Calculated properties

[r2SCAN] PrY3S6 [P21/m], at a temperature of 300 K: wavenumber below which vibrational modes carry 50% of the heat current = 50 cm⁻¹, wavenumber below which vibrational modes carry 90% of the heat current = 123 cm⁻¹
[r2SCAN] MgSc2SnO6 [R3], at a temperature of 600 K: wavenumber below which vibrational modes carry 50% of the heat current = 74 cm⁻¹, wavenumber below which vibrational modes carry 90% of the heat current = 222 cm⁻¹
[r2SCAN] Sr2AgF6 [Cmce], at a temperature of 300 K: wavenumber below which vibrational modes carry 50% of the heat current = 40 cm⁻¹, wavenumber below which vibrational modes carry 90% of the heat current = 158 cm⁻¹
[r2SCAN+rVV10] Ag2AlTe3 [Cc], at a temperature of 300 K: wavenumber below which vibrational modes carry 50% of the heat current = 18 cm⁻¹, wavenumber below which vibrational modes carry 90% of the heat current = 66 cm⁻¹
[r2SCAN+rVV10] AgCuPSe4 [I-4], at a temperature of 300 K: wavenumber below which vibrational modes carry 50% of the heat current = 25 cm⁻¹, wavenumber below which vibrational modes carry 90% of the heat current = 85 cm⁻¹
[r2SCAN] β-NaFeO2-type MgSnN2, at a temperature of 600 K: wavenumber below which vibrational modes carry 50% of the heat current = 67 cm⁻¹, wavenumber below which vibrational modes carry 90% of the heat current = 150 cm⁻¹
[r2SCAN] SrTiSi2O7 [Cmcm], at a temperature of 300 K: wavenumber below which vibrational modes carry 50% of the heat current = 87 cm⁻¹, wavenumber below which vibrational modes carry 90% of the heat current = 395 cm⁻¹
[r2SCAN] SrScIrO6 [P312], at a temperature of 300 K: wavenumber below which vibrational modes carry 50% of the heat current = 53 cm⁻¹, wavenumber below which vibrational modes carry 90% of the heat current = 155 cm⁻¹